[DD-PBE0] absorbed moisture (a single H2O, molecular or as two -OH groups) in amorphous indium-gallium-zinc oxide with a metal atom ratio of 1:3:6, at a site beside a void where it rests at charge 0 as two hydroxyls, with O bonded to Ga at 1.94 Å, Zn at 1.97 Å, Zn at 2.25 Å, and O bonded to Zn at 1.95 Å, Zn at 1.97 Å (remark: a learned potential made the glass; not checked against measurements, and a related check on crystals missed; one site in one model): energy as two hydroxyls less that as the whole molecule = 0.00 eV
[r2SCAN+rVV10] wurtzite GaN with Be on 6.25% of the cation sites and compensating vacancies on 2.08% of the N sites, stress-free, one quasi-random Ga45Be3N47 cell (remark: not checked against measurements): static permittivity perpendicular to c (at fixed strain) = 9.59, static permittivity along c (at fixed strain) = 10.53
[r2SCAN-D4//ωB97X-D3(BJ)] the gas-phase dissociative electron attachment e⁻ + Ta(NEt)Cl3 → Ta(NEt)Cl2⁻ + Cl (remark: not checked against measurements): thermochemical threshold energy at 0 K = 3.70 eV
[ωB97M(2)//PBE0-D3(BJ)] gas-phase reaction RhCp(CO)(PF3) → RhCp(PF3) + CO (remark: not checked against measurements; a ground state's spin is unsure): bond dissociation enthalpy at 298 K = 244.9 kJ/mol
[RPBE] isolated Cu adatom on a monolayer of Zn grown pseudomorphically on Cu(111) (remark: the same calculation in r2SCAN+rVV10 missed its lab check on metal adatoms; the added element's arrangement is assumed): adsorption energy from the free atom (negative if bound) = -1.970 eV
[harmonic transition-state theory on optB88-vdW//rev-vdW-DF2] elementary step SiH₃SiHSiH₃* + * → SiH₃SiH* + SiH₃* on Si-terminated TaSi₂(101̄2) (remark: the same calculation in rev-vdW-DF2 missed its lab check on barriers; an adsorbate has partly split; the saddle has no imaginary mode on a rigid slab; the saddle is mainly another motion than the bond's breaking; further bonds break past the saddle): log10 of the forward rate constant in s⁻¹ (200 °C) = 8.9, log10 of the forward rate constant in s⁻¹ (300 °C) = 9.6, log10 of the forward rate constant in s⁻¹ (400 °C) = 10.0
[rev-vdW-DF2//r2SCAN+rVV10] hydroxylated monoclinic ZrO2(-111), with 2.3 terminal OH, 2.3 bridging OH and 2.3 H2O per nm², etch step *Zr + *OH + HBr(g) → *Zr-Br + H2O(g) (HBr turning OH into H2O), 1.33 nm² cell (remark: not checked against measurements): reaction energy (from the separated reactants to the separated products) = -0.48 eV, reaction energy (from the separated reactants to the adsorbed products, before desorption) = -1.53 eV, desorption energy of the gaseous product = 1.05 eV
[r2SCAN+rVV10] short-circuited RuO₂(100)/AlN(0001)/RuO₂(100) capacitor with a wurtzite film and O-terminated electrodes, 8 cation planes thick, rutile RuO2 strained to fit the film, single domain (remark: this method missed its lab check; an electrode reconstructed; an interface reacted; includes any change in the interface's bonding): change in the electron barrier on polarization switching (pointing away from the electrode minus toward it) = 1.47 eV, change in the electron barrier on polarization switching (pointing away from the electrode minus toward it, scaled to a thick film) = 1.56 eV, effective screening length = 0.051 Å
[PBE0-D3(BJ) on r2SCAN+rVV10 geometries] organosilicate glass (SiCOH) with CH2 as a quarter of its bridges (modelled as Si32C16O48H32), reaction Si-O + HF → Si-F + H-O of one molecule with one Si-O bond, lowest found in a search over such bonds (remark: the same calculation in r2SCAN+rVV10 missed its lab check on reaction energies; the glass is a bond-switching model): reaction energy (from the free gas and the empty glass, negative if favourable) = -0.49 eV
[RPBE//rev-vdW-DF2] dissociation of adsorbed Hf(NH₂)I into adsorbed Hf(NH)I and H on the Hf/N-terminated HfN(100) surface (remark: this method puts whole depositions too far uphill; the program warned about an electronic state): reaction energy (each species adsorbed separately) = -0.44 eV
[DFT-r2SCAN] Ba-doped, O-deficient tetragonal ZrO₂ (P42/nmc) with Ba on 6.25% of cation sites and compensating vacancies on 3.12% of O sites, clamped to the polar phase's (111) plane at 0% biaxial strain, in its own lowest orientation, one quasi-random Zr30Ba2O62 cell (remark: not checked against measurements; the tetragonal cell is distorted, and is tetragonal only on average): shortest edge of the pseudocubic cell = 5.135 Å, middle edge of the pseudocubic cell = 5.160 Å, longest edge of the pseudocubic cell = 5.221 Å
[r2SCAN ΔSCF on r2SCAN+rVV10 geometries] bare (110) face of RuAl, surface Al atom (bonded to 6 Ru and 2 Al, and to N and Si of the adsorbate; 0.2 Å above the adsorbate-free surface's top heavy atom) beside reacted SiH2(NMe2)2 (split into C4H12N2Si (on Al and Ru) and 2 × H (on Ru)), coverage 1.00 per nm² (remark: its lab check passed, but had no case like this; other products may be lower): core-level Al 2p3/2 binding-energy shift (relative to the substrate's own line) = 0.64 eV, initial-state part of the Al 2p3/2 shift (relative to the substrate's own line) = 0.71 eV, final-state (screening) part of the Al 2p3/2 shift (relative to the substrate's own line) = -0.07 eV
[r2SCAN+rVV10] antipolar Pbca phase of HfO₂ with Ba substituted on 3.12% of the cation sites and 1.56% of the O sites vacant for charge compensation, clamped to the polar phase's (111) plane at +1% biaxial strain, in its own lowest orientation, one quasi-random Hf31BaO63 cell (remark: not checked against measurements): energy relative to the polar Pca21 film = -13.4 meV per formula unit
[r2SCAN with half a core hole] low-density a-InGaZnO₄ (ρ = 5.24 g/cm³), O atom (neighbours Ga at 1.85 Å (which has 4 O), Zn at 1.98 Å (4 O), Zn at 2.00 Å (4 O), Zn at 2.29 Å (4 O); 2.15 Å from the defect) at an O vacancy (charge +2; the missing O was bonded to 1 Ga and 2 Zn; nearest metals Zn at 1.9 Å, Zn at 2.0 Å, Ga at 2.2 Å, Zn at 3.3 Å and Ga at 3.5 Å) (remark: such values missed their lab check; a learned potential made the glass): shift of the onset of the O K-edge absorption (relative to the same atom without the defect) = 0.04 eV, shift of the centroid of the O K-edge absorption (relative to the same atom without the defect) = -0.03 eV
[HSE06 on r2SCAN geometries] amorphous Ga-Zn-O with Ga:Zn = 5:1, Ga atom (neighbours O at 1.83, 1.84 and 1.85 Å; H at 1.86 Å; nearest metal Ga at 2.92 Å; 1.81 Å from the defect) at an O vacancy holding one H (charge 0; as H on metal; the missing O was bonded to 3 Ga; nearest metals Ga at 1.8 Å, Ga at 1.9 Å, Ga at 2.3 Å, Ga at 2.9 Å and Ga at 3.3 Å) (remark: not checked against measurements; a learned potential made the glass; this method's Ga and In couplings were 30 to 70% too small in two measured radicals; the isotropic part lacks core polarization; this form is never the stable one in HSE06): isotropic ⁶⁹Ga hyperfine coupling = 604 MHz, principal ⁶⁹Ga hyperfine value (smallest in size) = 561 MHz, principal ⁶⁹Ga hyperfine value (middle in size) = 564 MHz, principal ⁶⁹Ga hyperfine value (largest in size) = 687 MHz
[r2SCAN ΔSCF on r2SCAN+rVV10 geometries] a-Si₃N₄ surface at coverages of 4.3 nm⁻² for NH₂ and 4.3 nm⁻² for NH, surface Si atom (bonded to 4 N, and to N of the adsorbate; 1.7 Å below the adsorbate-free surface's top heavy atom) beside intact adsorbed HNMe2, coverage 0.86 per nm² (remark: its lab check passed, but had no case like this; one small patch, and a learned potential made the glass; the surface is metastable, as it has a lower form): core-level Si 2p3/2 binding energy (from the vacuum level of the adsorbate-free surface, calibrated to one measured line) = 105.40 eV, core-level Si 2p3/2 binding-energy shift (relative to the substrate's own line) = 0.17 eV, initial-state part of the Si 2p3/2 shift (relative to the substrate's own line) = 0.22 eV, final-state (screening) part of the Si 2p3/2 shift (relative to the substrate's own line) = -0.05 eV
[r2SCAN on r2SCAN+rVV10 geometries] a-AlN, one Ne atom, at one cell's lowest site, centred 2.34 Å from the nearest atom of the undisturbed glass, closest contact Ne to Al 2.41 Å (remark: not checked against measurements; a learned potential made the glass): solution energy (from the free gas, negative if bound) = 1.30 eV
[PBEsol ΔSCF on HSE06 geometries] non-crystalline HfO₂ layer over a non-crystalline InGaZnO₄ underlayer, O atom (bonded to 3 In at 2.08 to 2.29 Å; 2.6 Å from the defect's centre; 4.2 Å into the amorphous InGaZnO4 from the interface) at an O vacancy (charge 0; 5.2 Å into the amorphous InGaZnO4 from the interface) in a stack (remark: atoms' shifts narrowly missed their lab check; one small model of the interface): core-level O 1s binding-energy shift (relative to the same atom without the defect) = -0.11 eV, initial-state part of the O 1s shift (relative to the same atom without the defect) = 0.07 eV, final-state (screening) part of the O 1s shift (relative to the same atom without the defect) = -0.18 eV
[transition-state theory on rev-vdW-DF2//r2SCAN+rVV10] bare (100) face of TiN, tricarbonyl(trimethylenemethane)ruthenium adsorbed on a full inhibitor layer of bis(dimethylamino)dimethylsilane (bound by SiMe2(NMe2)2 → SiC4H12N* + C2H6N*; 1.1 per nm²), 1.78 nm² cell, gas at 10 Pa (remark: not checked against measurements; its electronic state is in doubt; with estimated vibrations): log10 of the equilibrium fractional coverage by the intact molecule, ignoring reactions (250 °C) = -7.8
[DFT-PBEsol] cubic GaAs, Bi at the Ga position, neutral (remark: from a small supercell, whose images affect the defect strongly): distance from Bi to As (the 4 nearest As) = 2.77 Å, stretching force constant between Bi and As (the 4 nearest As) = 5.6 eV/Å²
[a collision-limit estimate on r2SCAN-D4//PBE0-D3(BJ)] gas-phase reaction MoO2I2 → MoOI2 + O (remark: not checked against measurements): log10 of an upper bound on the high-pressure rate constant in s⁻¹ (200 °C) = -50.1, log10 of an upper bound on the high-pressure rate constant in s⁻¹ (300 °C) = -38.2, log10 of an upper bound on the high-pressure rate constant in s⁻¹ (400 °C) = -29.9
[ωB97M-V//ωB97X-D3(BJ)] gas-phase fragmentation of precursor ion SbO(OH)⁺ to product ion SbO⁺ and neutral OH (remark: not checked against measurements): dissociation energy at 0 K = 2.10 eV
[DFT-r2SCAN] amorphous oxide with a metal composition of In:Ga:Zn = 4:2:3, Ga atom (bonded to 4 O at 1.84 to 1.90 Å) (the higher in coupling of 2 such), defect-free, quenched sample 1 (remark: such values missed their lab check; a learned potential made the glass): quadrupole coupling C_Q of ⁷¹Ga = -12.9 MHz, field-gradient asymmetry η = 0.46
[CCSD(T) with measured sublimation enthalpies and rev-vdW-DF2's formation energy of the solid] reaction NiCp2(g) + SiH3N(CH3)2(g) → NiSi(s) + 2 CpH(g) + CH3NCH2(g) + H2(g): reaction enthalpy at 298 K = -0.06 eV